Mo$_{12}$NiSi$_{3}$ (No. 47); r2SCAN+rVV10; calculated density: 9.31 g/cm^3; signed distance to the hull of all other phases (positive above): 19 meV per atom; cohesive energy E$_{c}$: 5.96 eV per atom; density of states at the Fermi energy: 0.45 per eV per atom
ordered ZnSe$_{0.25}$S$_{0.75}$ (No. 121); r2SCAN meta-GGA; calculated density: 4.46 g/cm^3; signed distance to the hull of all other phases (positive above): 6 meV per atom; cohesive energy E$_{c}$: 3.10 eV per atom
BaCu$_{8}$Mg$_{2}$V$_{6}$O$_{26}$ (No. 6); r2SCAN+U; calculated density: 4.46 g/cm^3; signed distance to the hull of all other phases (positive above): 19 meV per atom
CaAu$_{6}$Si$_{2}$ (No. 123); r2SCAN meta-GGA; calculated density: 12.85 g/cm^3; signed distance to the hull of all other phases (positive above): 2 meV per atom; cohesive energy E$_{c}$: 3.87 eV per atom; density of states at the Fermi energy: 0.28 per eV per atom
scheelite-type AgTcO$_{4}$; r2SCAN meta-GGA; calculated density: 5.52 g/cm^3; signed distance to the hull of all other phases (positive above): -155 meV per atom; cohesive energy E$_{c}$: 4.63 eV per atom
LiCa$_{3}$Ga$_{3}$ (No. 12); r2SCAN meta-GGA; calculated density: 3.22 g/cm^3; signed distance to the hull of all other phases (positive above): 33 meV per atom; cohesive energy E$_{c}$: 2.77 eV per atom; density of states at the Fermi energy: 0.60 per eV per atom
Y$_{2}$CTe (No. 166); HSE06 hybrid DFT; calculated density: 5.94 g/cm^3; signed distance to the hull of all other phases (positive above): 8 meV per atom
Ba$_{2}$GaGe (No. 38); r2SCAN meta-GGA; calculated density: 5.05 g/cm^3; signed distance to the hull of all other phases (positive above): 33 meV per atom; cohesive energy E$_{c}$: 3.31 eV per atom; density of states at the Fermi energy: 0.40 per eV per atom
HfNbN (No. 129); DFT (PBEsol); calculated density: 11.45 g/cm^3; signed distance to the hull of all other phases (positive above): 52 meV per atom; density of states at the Fermi energy: 0.47 per eV per atom
Sc$_{2}$SbS (No. 62); r2SCAN+rVV10; calculated density: 4.63 g/cm^3; signed distance to the hull of all other phases (positive above): -5 meV per atom; cohesive energy E$_{c}$: 5.23 eV per atom; density of states at the Fermi energy: 0.35 per eV per atom
HfNbTe4 (P-3m1); optB86b-vdW; calculated density: 7.77 g/cm^3; signed distance to the hull of all other phases (positive above): 41 meV per atom; density of states at the Fermi energy: 0.64 per eV per atom
Cu$_{2}$GaAlTe$_{2}$S$_{2}$ (No. 5); r2SCAN meta-GGA; calculated density: 4.97 g/cm^3; signed distance to the hull of all other phases (positive above): 113 meV per atom; cohesive energy E$_{c}$: 3.63 eV per atom
Sr2CoOsO6 (I4/m); r2SCAN meta-GGA; calculated density: 7.14 g/cm^3; signed distance to the hull of all other phases (positive above): -24 meV per atom; cohesive energy E$_{c}$: 5.43 eV per atom; density of states at the Fermi energy: 0.20 per eV per atom
Ni2Ge3O8 (C2/m); r2SCAN+U; calculated density: 5.79 g/cm^3; signed distance to the hull of all other phases (positive above): 78 meV per atom
LiBa$_{2}$Pd (No. 160); r2SCAN+rVV10; calculated density: 4.35 g/cm^3; signed distance to the hull of all other phases (positive above): 34 meV per atom; cohesive energy E$_{c}$: 2.91 eV per atom; density of states at the Fermi energy: 0.97 per eV per atom
V$_{3}$S$_{4}$ (No. 12); r2SCAN meta-GGA; calculated density: 4.01 g/cm^3; signed distance to the hull of all other phases (positive above): -33 meV per atom; cohesive energy E$_{c}$: 4.99 eV per atom
Na2Mn3O7 (P-1); r2SCAN+U; calculated density: 3.91 g/cm^3; signed distance to the hull of all other phases (positive above): -57 meV per atom
Sc$_{9}$Mg$_{3}$O$_{2}$ (No. 164); r2SCAN+rVV10; calculated density: 3.07 g/cm^3; signed distance to the hull of all other phases (positive above): 37 meV per atom; cohesive energy E$_{c}$: 4.44 eV per atom; density of states at the Fermi energy: 0.82 per eV per atom
Y$_{4}$PtCu$_{3}$ (No. 25); r2SCAN meta-GGA; calculated density: 7.07 g/cm^3; signed distance to the hull of all other phases (positive above): 7 meV per atom; density of states at the Fermi energy: 0.69 per eV per atom
Sc$_{5}$Se$_{4}$ (No. 87); r2SCAN meta-GGA; calculated density: 4.29 g/cm^3; signed distance to the hull of all other phases (positive above): 121 meV per atom; cohesive energy E$_{c}$: 4.87 eV per atom; density of states at the Fermi energy: 0.67 per eV per atom
Rb$_{2}$KAlF$_{6}$ (No. 225); r2SCAN meta-GGA; calculated density: 3.60 g/cm^3; signed distance to the hull of all other phases (positive above): -19 meV per atom; cohesive energy E$_{c}$: 4.57 eV per atom; vs experiment: density 3.554 g/cm³ (elpasolite, single crystal, 293 K, X-ray density, single-crystal X-ray diffraction)
alpha-AlF3 (R-3c); r2SCAN meta-GGA; calculated density: 3.24 g/cm^3; signed distance to the hull of all other phases (positive above): -3833 meV per atom; cohesive energy E$_{c}$: 5.43 eV per atom; vs experiment: density 3.197 g/cm³ (293 K), cohesive energy 2067.5 kJ/mol (298.15 K, enthalpy of atomisation at 298 K)
MgGa$_{5}$O$_{8}$ (No. 216); r2SCAN meta-GGA; calculated density: 5.58 g/cm^3; signed distance to the hull of all other phases (positive above): 117 meV per atom; cohesive energy E$_{c}$: 4.84 eV per atom; density of states at the Fermi energy: 0.09 per eV per atom
NaInNb(PO$_{4}$)$_{3}$ (No. 161); r2SCAN meta-GGA; calculated density: 3.47 g/cm^3; signed distance to the hull of all other phases (positive above): 22 meV per atom; cohesive energy E$_{c}$: 5.47 eV per atom
Zn4B6O12Se (I-43m); r2SCAN meta-GGA; calculated density: 4.39 g/cm^3; signed distance to the hull of all other phases (positive above): -20 meV per atom; cohesive energy E$_{c}$: 5.71 eV per atom
ScPtGa (No. 62); r2SCAN+rVV10; calculated density: 10.05 g/cm^3; signed distance to the hull of all other phases (positive above): -64 meV per atom; cohesive energy E$_{c}$: 5.60 eV per atom; density of states at the Fermi energy: 0.42 per eV per atom
spinel HgIn$_{2}$S$_{4}$; r2SCAN+rVV10; calculated density: 5.74 g/cm^3; signed distance to the hull of all other phases (positive above): -32 meV per atom; cohesive energy E$_{c}$: 3.27 eV per atom; vs experiment: density 5.79 g/cm³ (spinel)
rocksalt YTe (No. 225), spin-restricted; r2SCAN+rVV10; calculated density: 6.20 g/cm^3; cohesive energy E$_{c}$: 4.95 eV per atom; density of states at the Fermi energy: 0.564 per eV per atom
AlB (No. 160); r2SCAN meta-GGA; calculated density: 2.83 g/cm^3; signed distance to the hull of all other phases (positive above): 97 meV per atom; cohesive energy E$_{c}$: 4.84 eV per atom; density of states at the Fermi energy: 0.17 per eV per atom
MgSiTeO$_{6}$ (No. 163); r2SCAN meta-GGA; calculated density: 4.99 g/cm^3; signed distance to the hull of all other phases (positive above): 48 meV per atom; cohesive energy E$_{c}$: 4.99 eV per atom
Zr$_{3}$Rh$_{3}$In (No. 63); r2SCAN meta-GGA; calculated density: 8.80 g/cm^3; signed distance to the hull of all other phases (positive above): 98 meV per atom; cohesive energy E$_{c}$: 5.83 eV per atom; density of states at the Fermi energy: 0.53 per eV per atom
ordered Sn$_{0.5}$Ge$_{0.5}$Se (No. 6); r2SCAN+rVV10; calculated density: 5.66 g/cm^3; signed distance to the hull of all other phases (positive above): 64 meV per atom; cohesive energy E$_{c}$: 3.53 eV per atom